DFT results

When K2PdS2 (#71) is calculated with DFT-PBEsol, the calculated least direct gap is 1.59 eV. When TiTc2Sb (#225) (spin-orbit: if heavy) is calculated with the Boltzmann equation for a metal (on r2SCAN's electron-phonon coupling, with PBEsol's spin-orbit correction), the phonon-limited resistivity at 300 K in r2SCAN, with any correction for spin-orbit coupling is 11.92 μΩ cm, the phonon-limited resistivity at 300 K along the best direction in r2SCAN, with any correction for spin-orbit coupling is 11.92 μΩ cm, the ratio of the highest to the lowest resistivity by direction in r2SCAN, with any correction for spin-orbit coupling is 1.00, the mean free path of electrons at 300 K in r2SCAN, with any correction for spin-orbit coupling is 11.0 nm, the Drude lifetime of the electrons at 300 K in r2SCAN, with any correction for spin-orbit coupling is 22.9 fs and the resistivity at 300 K of a square wire 8 nm wide in r2SCAN, with any correction for spin-orbit coupling is 22.7 μΩ cm. We ran r2SCANh, of the electrons alone, at long wavelengths on ordered CaCd0.5Zn0.5Ti2O6 (#59) and found that its refractive index is 2.357 and its birefringence is 0.075. When CuBe4 (#87) is calculated with DFT-r2SCAN, the shear modulus is 96 GPa and the Young's modulus is 235 GPa. We ran AMSET without the carriers' screening of phonons (r2SCAN's bands fitted to HSE06's, with spin-orbit coupling) on FeSi-type RuSi (#198) and found that its share of polar phonons in the pure crystal's scattering of holes at 600 K is 94 %, its ratio of the best axis's peak power factor with holes at 600 K by AMSET to the worst axis's at that doping is 1.0, its peak power factor with holes at 600 K by AMSET along the best axis is 129.7 μW/(cm K²), its conductivity with 10¹⁹ holes per cm³ at 600 K by AMSET is 62 S/cm and its mobility with 10¹⁹ holes per cm³ at 600 K by AMSET is 37 cm²/(V s). When (O2)NbF6 (Immm) is calculated with DFT-HSE06, the calculated least direct gap is 2.15 eV. We ran DFT-r2SCAN on VReB2 (#38) and found that its density is 11.43 g/cm³, its energy above competing phases is 40 meV/atom, its cohesive energy is 6.77 eV/atom and its states at Fermi level is 0.48 per eV per atom. When V3WS6 (#182) is calculated with r2SCAN+rVV10, the largest atomic moment is 2.13 μB, the magnetisation is 0.00 T and the lead of parallel spins over the best other order is -32 meV per magnetic atom.